{"formula": "H elimination from adsorbed cyclo[CCHCHCHCH] to adsorbed cyclo[CCCHCHCH] plus adsorbed H on the Si-terminated NbSi2(10-12) surface", "xc": "harmonic transition-state theory on RPBE//rev-vdW-DF2", "remark": "the surface itself rearranges", "log10 of the forward rate constant in s⁻¹ at 200 °C": 3.6, "log10 of the forward rate constant in s⁻¹ at 300 °C": 5.3, "log10 of the forward rate constant in s⁻¹ at 400 °C": 6.6, "log10 k_b (s⁻¹ per site, unit coverages) at 300 °C": 2.2}
{"formula": "Cu2O(100) with bridging OH at an areal density of 5.6/nm², standing in for copper's native oxide", "case": "reaction [C4H9O3P]H* + MoCl5 → [C4H9O3P]MoCl4* + HCl at a full inhibitor layer of butylphosphonic acid (bound by BuPO3H2 + OH* → PC4H10O3* + H2O; 5.6 per nm²), less one molecule per cell,, surface cell area 1.43 nm²", "xc": "HSE06-D3(BJ)//r²SCAN+rVV10", "remark": "not checked against measurements; from a constrained structure, not a true saddle; the reference layer relaxed to a lower form; the true top may be higher", "E_TS − E(separated reactants) [eV]": 0.59}
{"formula": "dehydrated amorphous SiO2 surface exposing strained silicon atoms and bearing 1.4 free OH groups per square nanometer", "case": "Al atom (in C4H10Al; bonded to 2 C, and to O of the surface) of reacted AlEt3 (split into C4H10Al (on O) and C2H5 (on Si)), surface coverage 0.69 nm⁻²", "xc": "r²SCAN on r²SCAN+rVV10 geometries", "remark": "one small patch, and a learned potential made the glass; the surface is metastable, as it has a lower form; other products may be lower", "Al Bader charge (ground state) [e]": 2.28, "atoms-in-molecules (AIM) charge on Al with the core vacancy present and its charge counted [e]": 2.37, "increase in the adsorbate's Bader electron population with the core hole (an overestimate of the charge transfer)": 0.20}
{"formula": "polar tetragonal (P4mm) PbTiO3(001) slab between the (001) faces of two short-circuited platinum electrodes", "case": "t_FE = 17 cation layers, TiO2-terminated, film strain ε_xx = ε_yy = -3%, FCC Pt strained to the FE lattice, sharp interfaces, single domain", "xc": "RPBE on r²SCAN+rVV10 geometries", "remark": "not checked against measurements", "electric field in the film perpendicular to the interfaces (positive in the polarisation direction) [MV/cm]": 0.6}
{"formula": "Ru(0001) with one hcp-bound O atom per four top-layer Ru atoms (2×2 periodicity)", "case": "C atom (bonded to 3 H and C; 5.5 Å above the adsorbate-free surface's top heavy atom; one of 3 alike) of intact adsorbed Si(OEt)4, surface coverage 0.99 nm⁻²", "xc": "PBEsol ΔSCF on r²SCAN+rVV10 geometries", "remark": "not checked against measurements; the hole is probably overscreened in this small cell; a charge-transfer final state, so the main line may lie higher", "core-level C 1s binding-energy shift (relative to C bonded to 3 H and C in gaseous Si(OEt)4, after adding the adsorbate-free surface's work function) [eV]": 1.09}
{"formula": "Pd at the Σ3 (112)[1-10] symmetric tilt grain boundary of bcc Mo", "case": "0.73 nm² per solute atom", "xc": "PBEsol", "remark": "the same calculation in r2SCAN missed its lab check", "minimum segregation energy over all sites, relative to a substitutional site in bulk Mo (negative if bound) [eV]": -0.50}
{"formula": "the aqueous reaction HF + Si(OH)2(CH2Cl)(OSiH3) → SiH3(OH) + SiF(OH)2(CH2Cl)", "case": "undissociated molecules at 1 mol/L in pure water, no explicit solvent", "xc": "LC-ωPBE-D3(BJ)/SMD//B3LYP-D4", "remark": "checked against only a few measurements; the continuum hydrates HF too weakly", "reaction free energy at 25 °C [kJ/mol]": -24.0}
{"formula": "amorphous In-Ga-Zn oxide (In:Ga:Zn = 2:2:1)", "case": "O atom (bonded to 2 Ga and 1 Zn; 3.84 Å from the defect) at interstitial H (charge +1; as a hydroxyl; nearest metals Ga at 2.4 Å, In at 2.6 Å, In at 2.7 Å, In at 3.0 Å and Ga at 3.3 Å)", "xc": "LAK on r²SCAN geometries", "remark": "such values missed their lab check; a learned potential made the glass; includes a lasting rearrangement of the glass", "¹⁷O NMR quadrupolar coupling parameter C_Q [MHz]": 5.11}